Calculated properties

Within HSE06 + Boltzmann transport with a constant mean free path, S2 Ta3 (Aem2) (after r2SCAN structural relaxation, unit cell with c < a < b) (remark: not checked against measurements; its Fermi surface is small, so slight doping could change this greatly; it may really have a gap in this method) is found to have a transverse Lorentz-force magnetoresistance Δρ/ρ (mean over three axes, B × MFP = 100 T nm) of 5.8 %, a transverse Lorentz-force magnetoresistance Δρ/ρ (mean over three axes, B × MFP = 1000 T nm) of 220 %, an orbital Δρ/ρ (B ∥ I, three-axis average, Bℓ = 100 T nm) of 2.4 % and an orbital Δρ/ρ (B ∥ I, three-axis average, Bℓ = 1000 T nm) of 28 %. a single K atom adsorbed on a suspended 2H-WS₂ monolayer was studied in r²SCAN+rVV10 (remark: depends on the cell's size; not checked against measurements), where its zero-charge defect formation energy, bcc potassium metal reservoir equals -0.72 eV. Within PBEsol ΔSCF on r²SCAN+rVV10 geometries, a C atom (bonded to H and 2 C, and to 3 Rh of the surface) of intact adsorbed MgCp2 on bare Rh(111) (coverage 1.01 per nm²) (remark: not checked against measurements; partly dissociated, with a bond stretched by over 18%; at best metastable, as a reacted form is lower) is found to have a core-level C 1s binding-energy shift (relative to C bonded to H, 2 C and Mg in gaseous MgCp2, after adding the adsorbate-free surface's work function) of -0.22 eV. Within DD-r²SCAN, a Br_O center in α-alumina (net magnetization 1 μB (q = +2), 0 μB (q = +1), metastable geometry for q = +1) (remark: one charge is never the lowest (negative U); such barriers missed their lab check, and real ones can be far lower) is found to have a non-radiative hole-capture barrier by Marcus theory, starting from charge state +1 of 0.05 eV. Within optB88-vdW//rev-vdW-DF2, the dissociation step HCl(a) → Cl(a) + H(a) on TiAl(110) (γ phase, Al termination) (remark: the same calculation in rev-vdW-DF2 missed its lab check) is found to have an activation energy from the adsorbed reactant of 0.09 eV and a transition-state level on the energy profile, with the gas-phase reactant as zero of -0.19 eV. Within CCSD(T)//ωB97X-D3(BJ), the gas-phase ion-pair formation e⁻ + AlMe(OMe) → Al(OMe)⁺ + CH3⁻ + e⁻ (remark: not checked against measurements) is found to have a thermodynamic threshold energy at 0 K of 10.02 eV. An O atom (bonded to H and C, and to Si of the surface) of intact adsorbed MeOH on bare (010) surface of NiSi (space group Pnma, b < a and b < c) (areal coverage of 0.89 per square nanometer) was studied in r²SCAN on r²SCAN+rVV10 geometries (remark: the thin slab distorts; the surface is metastable, as it has a lower form), where its initial-state Bader charge of O (no core hole) equals -1.34 e, its Bader charge on O in the core-hole state, including the charge of the hole equals -0.86 e and its ΔN_Bader of the adsorbate (core-hole state minus ground state, overestimates charge transfer) equals 0.49. An O atom (bonded to 2 In, 1 Ga and 1 Zn; 3.37 Å from the defect) at an O vacancy (charge 0; the missing O was bonded to 4 In; nearest metals In at 1.9 Å, In at 2.2 Å, In at 2.6 Å, In at 2.7 Å and Zn at 3.2 Å) in amorphous 2:1:1 indium-gallium-zinc oxide was studied in DFT-r2SCAN (remark: not checked against measurements; a learned potential made the glass; with the core hole its sign may differ), where its O 1s binding energy shift in the initial-state approximation, relative to the O mean in the pristine film equals 0.33 eV and its initial-state chemical shift of the O 1s XPS binding energy from the same atom's defect-free value equals 0.13 eV.